Compound	System	Method	Remark	Result
Si0.5Ge0.5(100) (2×1) reconstruction with one F on each atom of the dimers	etch step F2(g) → F (on a further Ge) + F (on its neighbour Ge and a further Ge), with the surface's Ge-Ge parted (the first reaction of F2 near the Si-Ge back bond of (*Ge)2SiF2; once the site has reacted with 1 F2), near the site: one Ge atom starts bonded to Si at 2.37, Ge at 2.43, Ge at 2.44, Ge at 2.44 Å, 1.22 nm² cell	transition-state theory on RPBE//r2SCAN+rVV10	r2SCAN+rVV10 missed its lab check on barriers; another bond may react more easily; one random arrangement of the alloy	log10 of the rate of crossing the barrier in s⁻¹ (from the gas at 1 Torr, per free site, 25 °C) -2.1; log10 of the rate of crossing the barrier in s⁻¹ (from the gas at 1 Torr, per free site, 250 °C) 0.3; log10 of the rate of crossing the barrier in s⁻¹ (from the gas at 1 Torr, per free site, 600 °C) 1.7
F-terminated Ge(110) with one F per top-layer Ge atom	etch step Cl2(g) → Cl (on its neighbour Ge) + Cl (on the site's own Ge), with the surface's Ge-Ge (the named bond) parted (the first reaction of Cl2 near the Ge-Ge chain bond of (*Ge)(*GeF)GeF2; once the site has reacted with 1 F2), 1.36 nm² surface cell	transition-state theory on HSE06-D3(BJ)//r2SCAN+rVV10	r2SCAN+rVV10 missed its lab check on barriers; another bond may react more easily; this method's largest rise lies between other states	log10 of the rate of crossing the barrier in s⁻¹ (from the gas at 1 Torr, per free site, 25 °C) -1.9; log10 of the rate of crossing the barrier in s⁻¹ (from the gas at 1 Torr, per free site, 250 °C) -0.1; log10 of the rate of crossing the barrier in s⁻¹ (from the gas at 1 Torr, per free site, 600 °C) 1.0; log10 of the rate constant of crossing the barrier in s⁻¹ (from the adsorbed state, 25 °C) 3.5; log10 of the rate constant of crossing the barrier in s⁻¹ (from the adsorbed state, 250 °C) 7.0; log10 of the rate constant of crossing the barrier in s⁻¹ (from the adsorbed state, 600 °C) 8.9
(101)-oriented alpha-cristobalite SiO2 with a silanol number of 4.9 OH/nm2 (all single silanols)	reaction O-Ta(NMe2)4* + H2S → O-Ta(NMe2)3(SH)* + HNMe2 (co-reactant's ligand exchange; following O-H* + Ta(NMe2)5 → O-Ta(NMe2)4* + HNMe2; the grafted Ta is bonded to one O of the surface), 1.63 nm² supercell	transition-state theory on rev-vdW-DF2//r2SCAN+rVV10	r2SCAN+rVV10 missed its lab check on barriers; a lower path may exist	log10 of the rate of crossing the barrier in s⁻¹ (from the gas at 1 Torr, per free site, 200 °C) 4.7; log10 of the rate of crossing the barrier in s⁻¹ (from the gas at 1 Torr, per free site, 300 °C) 4.2; log10 of the rate of crossing the barrier in s⁻¹ (from the gas at 1 Torr, per free site, 400 °C) 3.9; log10 of the rate constant of crossing the barrier in s⁻¹ (from the adsorbed state, 100 °C) 10.4; log10 of the rate constant of crossing the barrier in s⁻¹ (from the adsorbed state, 200 °C) 10.6; log10 of the rate constant of crossing the barrier in s⁻¹ (from the adsorbed state, 300 °C) 10.7
a-Si2N2O (1.7 NH2 nm⁻², 3.4 OH nm⁻², 3.4 NH nm⁻²)	etch step (*N)(*O)2Si(NH2) + HCl(g) → (*N)(*O)2SiCl + NH3(g) (HCl replacing NH2), Si site with initial bond lengths Si-O 1.63, 1.64 Å and Si-N 1.71, 1.72 Å, breaking the 1.71 Å bond, 1.18 nm² cell	transition-state theory on r2SCAN+rVV10	this method missed its lab check on barriers; a higher saddle may lie on the way; its edge-sharing tetrahedra may be unusually reactive; one patch of a glass that a learned potential made; one site of one small amorphous model; the saddle covers only a later part of the step; the surface is metastable, as it has a lower form	log10 of the rate of crossing the barrier in s⁻¹ (from the gas at 1 Torr, per free site, 250 °C) 1.8; log10 of the rate of crossing the barrier in s⁻¹ (from the gas at 1 Torr, per free site, 600 °C) 1.9
GaN(10-10), with one OH on each top Ga and one H on each top N	etch step *NH + HF(g) → F (on 1 Ga) + *NH-H (HF splitting its H-F bond), 0.99 nm² cell	transition-state theory on HSE06-D3(BJ)//r2SCAN+rVV10	not checked against measurements	log10 of the rate of crossing the barrier in s⁻¹ (from the gas at 1 Torr, per free site, 250 °C) -8.6; log10 of the rate of crossing the barrier in s⁻¹ (from the gas at 1 Torr, per free site, 600 °C) -4.2; log10 of the rate constant of crossing the barrier in s⁻¹ (from the adsorbed state, 25 °C) -19.2; log10 of the rate constant of crossing the barrier in s⁻¹ (from the adsorbed state, 250 °C) -5.5; log10 of the rate constant of crossing the barrier in s⁻¹ (from the adsorbed state, 600 °C) 1.8
pristine (110) facet of GaP	reaction SbH3(g) → SbH2* + H* (dissociative adsorption; SbH2 goes to the Ga atom and H to the P atom) at two bonded surface atoms (bare Ga and bare P), 1.25 nm² supercell	transition-state theory on r2SCAN+rVV10	this method missed its lab check on barriers	log10 of the rate of crossing the barrier in s⁻¹ (from the gas at 1 Torr, per free site, 400 °C) 0.1; log10 of the rate of crossing the barrier in s⁻¹ (from the gas at 1 Torr, per free site, 550 °C) 0.7; log10 of the rate of crossing the barrier in s⁻¹ (from the gas at 1 Torr, per free site, 700 °C) 1.0; log10 of the rate constant of crossing the barrier in s⁻¹ (from the adsorbed state, 400 °C) 5.7; log10 of the rate constant of crossing the barrier in s⁻¹ (from the adsorbed state, 550 °C) 7.1; log10 of the rate constant of crossing the barrier in s⁻¹ (from the adsorbed state, 700 °C) 8.0
otherwise chlorine-covered, 2×1-reconstructed (001) surface of silicon	reaction GeH3SiH3(g) → GeH2SiH3* + H* (dissociative adsorption) at the two atoms of one dimer (bare Si and bare Si), 2.36 nm² supercell	transition-state theory on r2SCAN+rVV10	this method missed its lab check on barriers	log10 of the rate of crossing the barrier in s⁻¹ (from the gas at 1 Torr, per free site, 400 °C) 4.3; log10 of the rate of crossing the barrier in s⁻¹ (from the gas at 1 Torr, per free site, 600 °C) 3.7; log10 of the rate of crossing the barrier in s⁻¹ (from the gas at 1 Torr, per free site, 800 °C) 3.3; log10 of the rate of crossing the barrier in s⁻¹ (from the gas at 1 Torr, per free site, 1000 °C) 3.1; log10 of the rate constant of crossing the barrier in s⁻¹ (from the adsorbed state, 400 °C) 10.0; log10 of the rate constant of crossing the barrier in s⁻¹ (from the adsorbed state, 600 °C) 10.5
4H-SiC(0001) with one H adatom on each top-layer Si	reaction Si-H* + InMe3 → Si-InMe2* + CH4 (ligand exchange on a hydrogen-ended surface), 0.98 nm² supercell	transition-state theory on HSE06-D3(BJ)//r2SCAN+rVV10 with a ωB97M-V cluster correction	not checked against measurements; on the hexagonally stacked one of this polytype's two terraces	log10 of the rate of crossing the barrier in s⁻¹ (from the gas at 1 Torr, per free site, 100 °C) -20.4; log10 of the rate of crossing the barrier in s⁻¹ (from the gas at 1 Torr, per free site, 200 °C) -16.1; log10 of the rate of crossing the barrier in s⁻¹ (from the gas at 1 Torr, per free site, 300 °C) -13.3; log10 of the rate of crossing the barrier in s⁻¹ (from the gas at 1 Torr, per free site, 400 °C) -11.3; log10 of the rate constant of crossing the barrier in s⁻¹ (from the adsorbed state, 100 °C) -14.4; log10 of the rate constant of crossing the barrier in s⁻¹ (from the adsorbed state, 200 °C) -8.8
Ge(001)-(2×1)-H surface	reaction SiH4(g) + H* → SiH3* + H2(g) (exchange with a surface group; the molecule's Si atom gives one of its own H atoms to the leaving group, and takes the surface's) at a surface Sn atom next to Ge, 2.56 nm² surface cell	transition-state theory on rev-vdW-DF2//r2SCAN+rVV10	not checked against measurements; a lower path may exist	log10 of the rate of crossing the barrier in s⁻¹ (from the gas at 1 Torr, per free site, 300 °C) -12.8; log10 of the rate of crossing the barrier in s⁻¹ (from the gas at 1 Torr, per free site, 400 °C) -10.0; log10 of the rate of crossing the barrier in s⁻¹ (from the gas at 1 Torr, per free site, 500 °C) -8.0; log10 of the rate constant of crossing the barrier in s⁻¹ (from the adsorbed state, 300 °C) -5.2
amorphous Ta2O5 with 4.7 OH per nm²	reaction O-Ta(NMe2)4* + H2O → O-Ta(NMe2)3(OH)* + HNMe2 (co-reactant's ligand exchange; following O-H* + Ta(NMe2)5 → O-Ta(NMe2)4* + HNMe2; the grafted Ta is bonded to one O and one OH of the surface), 1.27 nm² cell	transition-state theory on rev-vdW-DF2//r2SCAN+rVV10	r2SCAN+rVV10 missed its lab check on barriers; a barrierless path may exist; one patch of a glass that a learned potential made; the products lie above the transition state	log10 of the rate of crossing the barrier in s⁻¹ (from the gas at 1 Torr, per free site, 100 °C) 2.4; log10 of the rate of crossing the barrier in s⁻¹ (from the gas at 1 Torr, per free site, 200 °C) 2.2; log10 of the rate of crossing the barrier in s⁻¹ (from the gas at 1 Torr, per free site, 300 °C) 2.1; log10 of the rate of crossing the barrier in s⁻¹ (from the gas at 1 Torr, per free site, 400 °C) 2.1
otherwise H-covered diamond(001)-2×1	reaction NH3(g) → NH2* + H* (dissociative adsorption) at the two atoms of one dimer (bare C and bare C), 1.01 nm² surface cell	transition-state theory on r2SCAN+rVV10	this method missed its lab check on barriers	log10 of the rate of crossing the barrier in s⁻¹ (from the gas at 1 Torr, per free site, 700 °C) 0.5; log10 of the rate of crossing the barrier in s⁻¹ (from the gas at 1 Torr, per free site, 900 °C) 1.0; log10 of the rate of crossing the barrier in s⁻¹ (from the gas at 1 Torr, per free site, 1100 °C) 1.3
Cl/NH-terminated β-Si3N4(0001) (6.0 Cl/nm², 6.0 NH/nm²)	etch step (*N)SiCl3 + HCl(g) → *NH + SiCl4(g) (HCl breaking the last Si-N back bond; once the site has reacted with 2 HCl), 1.50 nm² surface cell	transition-state theory on r2SCAN+rVV10	this method missed its lab check on barriers; includes the strain of a crowded layer	log10 of the rate of crossing the barrier in s⁻¹ (from the gas at 1 Torr, per free site, 25 °C) -16.6; log10 of the rate of crossing the barrier in s⁻¹ (from the gas at 1 Torr, per free site, 250 °C) -8.5; log10 of the rate of crossing the barrier in s⁻¹ (from the gas at 1 Torr, per free site, 600 °C) -4.1; log10 of the rate constant of crossing the barrier in s⁻¹ (from the adsorbed state, 25 °C) -10.2; log10 of the rate constant of crossing the barrier in s⁻¹ (from the adsorbed state, 250 °C) -1.3
hydrogen-covered AlN(000-1)	reaction GaH(g) + H* → GaH2* (insertion in a surface bond) at a surface N atom, 3/4 ML H, 1.00 nm² supercell	transition-state theory on rev-vdW-DF2//r2SCAN+rVV10	not checked against measurements	log10 of the rate of crossing the barrier in s⁻¹ (from the gas at 1 Torr, per free site, 1100 °C) 3.6; log10 of the rate of crossing the barrier in s⁻¹ (from the gas at 1 Torr, per free site, 1350 °C) 3.6; log10 of the rate of crossing the barrier in s⁻¹ (from the gas at 1 Torr, per free site, 1600 °C) 3.7; log10 of the rate constant of crossing the barrier in s⁻¹ (from the adsorbed state, 1100 °C) 9.0; log10 of the rate constant of crossing the barrier in s⁻¹ (from the adsorbed state, 1350 °C) 9.7; log10 of the rate constant of crossing the barrier in s⁻¹ (from the adsorbed state, 1600 °C) 10.2
bare InP(110)	etch step CCl4(g) → CCl3 (near the surface, with no covalent bond to it) + Cl (on 1 In) (CCl4 breaking its C-Cl bond), 1.47 nm² cell	transition-state theory on rev-vdW-DF2//r2SCAN+rVV10	not checked against measurements	log10 of the rate of crossing the barrier in s⁻¹ (from the gas at 1 Torr, per free site, 25 °C) -0.3; log10 of the rate of crossing the barrier in s⁻¹ (from the gas at 1 Torr, per free site, 250 °C) 0.9; log10 of the rate of crossing the barrier in s⁻¹ (from the gas at 1 Torr, per free site, 600 °C) 1.8; log10 of the rate constant of crossing the barrier in s⁻¹ (from the adsorbed state, 25 °C) 4.6; log10 of the rate constant of crossing the barrier in s⁻¹ (from the adsorbed state, 250 °C) 8.3; log10 of the rate constant of crossing the barrier in s⁻¹ (from the adsorbed state, 600 °C) 10.3
InAs (110) surface, no adsorbates	etch step CF3I(g) → CF3 (on 1 In) + I (on 1 As) (CF3I breaking its C-I bond), 1.57 nm² surface cell	transition-state theory on RPBE//r2SCAN+rVV10	not checked against measurements	log10 of the rate of crossing the barrier in s⁻¹ (from the gas at 1 Torr, per free site, 25 °C) -15.9; log10 of the rate of crossing the barrier in s⁻¹ (from the gas at 1 Torr, per free site, 250 °C) -8.4; log10 of the rate of crossing the barrier in s⁻¹ (from the gas at 1 Torr, per free site, 600 °C) -4.2
W(110), with half a layer of O in threefold hollows (2×1)	reaction H2 → H* + H* (dissociative adsorption), 1.13 nm² cell	transition-state theory on RPBE//r2SCAN+rVV10	r2SCAN+rVV10 missed its lab check on barriers; a barrierless path may exist	log10 of the rate of crossing the barrier in s⁻¹ (from the gas at 1 Torr, per free site, 100 °C) 0.8; log10 of the rate of crossing the barrier in s⁻¹ (from the gas at 1 Torr, per free site, 200 °C) 1.7; log10 of the rate of crossing the barrier in s⁻¹ (from the gas at 1 Torr, per free site, 300 °C) 2.3; log10 of the rate of crossing the barrier in s⁻¹ (from the gas at 1 Torr, per free site, 400 °C) 2.7
ZrF4 (β polymorph), (100) surface	ligand transfer F* + TiCl4 → Cl* + TiFCl3, which hands Cl to a top Zr atom (originally bonded to 6 F; already with 2 Cl in place of as many F), 1.54 nm² surface cell	transition-state theory on r2SCAN+rVV10	this method missed its lab check on barriers; a higher saddle may lie on the way; other bonds change too; the barrier may be largely the molecule's release from another site; the products lie above the transition state; the saddle may be that of another motion	log10 of the rate of crossing the barrier in s⁻¹ (from the gas at 1 Torr, per free site, 250 °C) 3.8; log10 of the rate of crossing the barrier in s⁻¹ (from the gas at 1 Torr, per free site, 350 °C) 3.2; log10 of the rate constant of crossing the barrier in s⁻¹ (from the adsorbed state, 150 °C) 7.9; log10 of the rate constant of crossing the barrier in s⁻¹ (from the adsorbed state, 250 °C) 8.7; log10 of the rate constant of crossing the barrier in s⁻¹ (from the adsorbed state, 350 °C) 9.3
bare (0001) surface of hexagonal La2O3	etch step CHF3(g) → CHF2 (on 1 La and 1 O) + F (on 3 La), with the surface's La-O formed (CHF3 breaking its C-F bond), 1.20 nm² surface cell	transition-state theory on RPBE//r2SCAN+rVV10	not checked against measurements; a lower path may exist	log10 of the rate of crossing the barrier in s⁻¹ (from the gas at 1 Torr, per free site, 25 °C) -39.9; log10 of the rate of crossing the barrier in s⁻¹ (from the gas at 1 Torr, per free site, 250 °C) -22.0; log10 of the rate of crossing the barrier in s⁻¹ (from the gas at 1 Torr, per free site, 600 °C) -12.3
amorphous Al2O3 with no adsorbates or capping groups	etch step CF4(g) → CF3 (on 1 Al and 1 O) + F (on 1 Al) (CF4 breaking its C-F bond), 1.11 nm² surface cell	transition-state theory on HSE06-D3(BJ)//r2SCAN+rVV10	not checked against measurements; one patch of a glass that a learned potential made	log10 of the rate of crossing the barrier in s⁻¹ (from the gas at 1 Torr, per free site, 25 °C) -25.1; log10 of the rate of crossing the barrier in s⁻¹ (from the gas at 1 Torr, per free site, 250 °C) -13.4; log10 of the rate of crossing the barrier in s⁻¹ (from the gas at 1 Torr, per free site, 600 °C) -7.0; log10 of the rate constant of crossing the barrier in s⁻¹ (from the adsorbed state, 25 °C) -17.6; log10 of the rate constant of crossing the barrier in s⁻¹ (from the adsorbed state, 250 °C) -4.8
bare GaAs(001)-c(4×4) (β structure)	reaction SbH3(g) → SbH2* + H* (dissociative adsorption) at the two atoms of one dimer (bare As and bare As), central member of a block of dimers, supercell area 1.28 nm²	transition-state theory on r2SCAN+rVV10	this method missed its lab check on barriers	log10 of the rate of crossing the barrier in s⁻¹ (from the gas at 1 Torr, per free site, 400 °C) -5.3; log10 of the rate of crossing the barrier in s⁻¹ (from the gas at 1 Torr, per free site, 550 °C) -3.7; log10 of the rate of crossing the barrier in s⁻¹ (from the gas at 1 Torr, per free site, 700 °C) -2.6; log10 of the rate constant of crossing the barrier in s⁻¹ (from the adsorbed state, 400 °C) 2.5; log10 of the rate constant of crossing the barrier in s⁻¹ (from the adsorbed state, 550 °C) 4.4; log10 of the rate constant of crossing the barrier in s⁻¹ (from the adsorbed state, 700 °C) 5.6
clean Ni(111)	etch step HF(g) → F (on 3 Ni) + H (on 3 Ni) (HF breaking its H-F bond), 0.83 nm² surface cell	transition-state theory on rev-vdW-DF2//r2SCAN+rVV10	not checked against measurements	log10 of the rate of crossing the barrier in s⁻¹ (from the gas at 1 Torr, per free site, 25 °C) -1.2; log10 of the rate of crossing the barrier in s⁻¹ (from the gas at 1 Torr, per free site, 250 °C) 0.8; log10 of the rate of crossing the barrier in s⁻¹ (from the gas at 1 Torr, per free site, 600 °C) 2.0; log10 of the rate constant of crossing the barrier in s⁻¹ (from the adsorbed state, 25 °C) 5.9
bare Pt(111)	etch step CF4(g) → CF3 (on 1 Pt) + F (on 1 Pt) (CF4 breaking its C-F bond), 1.07 nm² cell	transition-state theory on RPBE//r2SCAN+rVV10	not checked against measurements; its electronic state is in doubt	log10 of the rate of crossing the barrier in s⁻¹ (from the gas at 1 Torr, per free site, 25 °C) -43.6; log10 of the rate of crossing the barrier in s⁻¹ (from the gas at 1 Torr, per free site, 250 °C) -23.1; log10 of the rate of crossing the barrier in s⁻¹ (from the gas at 1 Torr, per free site, 600 °C) -11.9
otherwise clean InSb(110)	reaction H2(g) + CH3* → H* + CH4(g) (exchange with a surface group; the molecule's H atom bonds to the surface group's C atom, and the rest of the molecule stays on the surface) at a surface In atom, a neighbouring Sb bears H, 1.80 nm² cell	transition-state theory on ωB97M-V//r2SCAN+rVV10	not checked against measurements	log10 of the rate of crossing the barrier in s⁻¹ (from the gas at 1 Torr, per free site, 300 °C) -10.9; log10 of the rate of crossing the barrier in s⁻¹ (from the gas at 1 Torr, per free site, 400 °C) -8.8; log10 of the rate of crossing the barrier in s⁻¹ (from the gas at 1 Torr, per free site, 500 °C) -7.3
OH-terminated β-Ga2O3(010) with 5.8 terminal OH/nm² plus 5.8 bridging OH/nm²	reaction O-ZnMe* + H2O → O-Zn(OH)* + CH4 (co-reactant's ligand exchange; following O-H* + ZnMe2 → O-ZnMe* + CH4; the grafted Zn is bonded to one O and two OH of the surface), 1.37 nm² surface cell	transition-state theory on HSE06-D3(BJ)//r2SCAN+rVV10	r2SCAN+rVV10 missed its lab check on barriers	log10 of the rate of crossing the barrier in s⁻¹ (from the gas at 1 Torr, per free site, 100 °C) -3.9; log10 of the rate of crossing the barrier in s⁻¹ (from the gas at 1 Torr, per free site, 200 °C) -2.8; log10 of the rate of crossing the barrier in s⁻¹ (from the gas at 1 Torr, per free site, 300 °C) -2.1; log10 of the rate of crossing the barrier in s⁻¹ (from the gas at 1 Torr, per free site, 400 °C) -1.6; log10 of the rate constant of crossing the barrier in s⁻¹ (from the adsorbed state, 100 °C) -1.7; log10 of the rate constant of crossing the barrier in s⁻¹ (from the adsorbed state, 200 °C) 1.3
unpassivated clean GaAs(110) surface	reaction Ga(CH3)3(g) → Ga(CH3)2* + CH3* (dissociative adsorption; Ga(CH3)2 goes to the Bi atom and CH3 to the Ga atom) at two bonded surface atoms (bare Ga and bare Bi), 1.35 nm² surface cell	transition-state theory on rev-vdW-DF2//r2SCAN+rVV10	r2SCAN+rVV10 missed its lab check on barriers; a barrierless path may exist	log10 of the rate of crossing the barrier in s⁻¹ (from the gas at 1 Torr, per free site, 400 °C) 0.5; log10 of the rate of crossing the barrier in s⁻¹ (from the gas at 1 Torr, per free site, 550 °C) 0.4; log10 of the rate of crossing the barrier in s⁻¹ (from the gas at 1 Torr, per free site, 700 °C) 0.4
LaF3(0001)	ligand transfer F* + CCl4 → Cl* + CFCl3, which hands Cl to a top La atom (originally bonded to 9 F), 1.33 nm² cell	transition-state theory on r2SCAN+rVV10	this method missed its lab check on barriers; a lower path may exist; other bonds change too	log10 of the rate of crossing the barrier in s⁻¹ (from the gas at 1 Torr, per free site, 150 °C) -11.7; log10 of the rate of crossing the barrier in s⁻¹ (from the gas at 1 Torr, per free site, 250 °C) -9.0; log10 of the rate of crossing the barrier in s⁻¹ (from the gas at 1 Torr, per free site, 350 °C) -7.1; log10 of the rate constant of crossing the barrier in s⁻¹ (from the adsorbed state, 150 °C) -6.7; log10 of the rate constant of crossing the barrier in s⁻¹ (from the adsorbed state, 250 °C) -2.9; log10 of the rate constant of crossing the barrier in s⁻¹ (from the adsorbed state, 350 °C) -0.3
bare rutile GeO2(110)	etch step PF3(g) → F (on 1 Ge) + PF2 (on 1 O) (PF3 breaking its P-F bond), 1.07 nm² cell	transition-state theory on RPBE//r2SCAN+rVV10	not checked against measurements; sensitive to the slab's thickness	log10 of the rate of crossing the barrier in s⁻¹ (from the gas at 1 Torr, per free site, 25 °C) -16.0; log10 of the rate of crossing the barrier in s⁻¹ (from the gas at 1 Torr, per free site, 250 °C) -8.8; log10 of the rate of crossing the barrier in s⁻¹ (from the gas at 1 Torr, per free site, 600 °C) -4.7
otherwise clean GaSb(110) surface	reaction AsH3(g) + CH3* → AsH2* + CH4(g) (exchange with a surface group; the molecule's H atom bonds to the surface group's C atom, and the rest of the molecule stays on the surface) at a surface Ga atom, H on an adjacent Sb, 1.58 nm² surface cell	transition-state theory on RPBE//r2SCAN+rVV10	not checked against measurements	log10 of the rate of crossing the barrier in s⁻¹ (from the gas at 1 Torr, per free site, 400 °C) -7.1; log10 of the rate of crossing the barrier in s⁻¹ (from the gas at 1 Torr, per free site, 550 °C) -5.4; log10 of the rate of crossing the barrier in s⁻¹ (from the gas at 1 Torr, per free site, 700 °C) -4.3
clean InN(10-10)	reaction N2H4(g) → NH2* + NH2* (dissociative adsorption; NH2 goes to the N atom and NH2 to the In atom) at two top atoms that face each other across a trough (bare In and bare N), 1.61 nm² cell	transition-state theory on rev-vdW-DF2//r2SCAN+rVV10	r2SCAN+rVV10 missed its lab check on barriers; a barrierless path may exist	log10 of the rate of crossing the barrier in s⁻¹ (from the gas at 1 Torr, per free site, 550 °C) 1.3; log10 of the rate of crossing the barrier in s⁻¹ (from the gas at 1 Torr, per free site, 700 °C) 1.5; log10 of the rate constant of crossing the barrier in s⁻¹ (from the adsorbed state, 400 °C) 0.6; log10 of the rate constant of crossing the barrier in s⁻¹ (from the adsorbed state, 550 °C) 3.2; log10 of the rate constant of crossing the barrier in s⁻¹ (from the adsorbed state, 700 °C) 5.0
TiN(111) capped by a complete NH layer occupying the next N layer's sites	reaction N-H* + BCl3 → N-BCl2* + HCl (first ligand exchange), 0.93 nm² surface cell	transition-state theory on rev-vdW-DF2//r2SCAN+rVV10	r2SCAN+rVV10 missed its lab check on barriers	log10 of the rate of crossing the barrier in s⁻¹ (from the gas at 1 Torr, per free site, 100 °C) 1.8; log10 of the rate of crossing the barrier in s⁻¹ (from the gas at 1 Torr, per free site, 200 °C) 1.8; log10 of the rate of crossing the barrier in s⁻¹ (from the gas at 1 Torr, per free site, 300 °C) 1.8; log10 of the rate of crossing the barrier in s⁻¹ (from the gas at 1 Torr, per free site, 400 °C) 1.9; log10 of the rate constant of crossing the barrier in s⁻¹ (from the adsorbed state, 100 °C) 4.5; log10 of the rate constant of crossing the barrier in s⁻¹ (from the adsorbed state, 200 °C) 6.3